* Bi2AuAgK4 (space group C2/m, no. 12), +1% biaxial (100) strain at constant perpendicular cell length: HSE06@PBE calculated Eg (direct) 1.593 eV
* Co4B3 (space group C2/c), +1% uniaxial strain along [001]: DFT (PBE) D(E) averaged from about 0.4 eV below to about 0.4 eV above EF 0.948 states/eV per atom, spin polarisation of the electronic states near the Fermi level -25.05 %, largest single-site spin moment (m_max) 0.343 Bohr magnetons, E_strain 0.600 meV/atom, uniaxial stress (tension positive) 2.332 GPa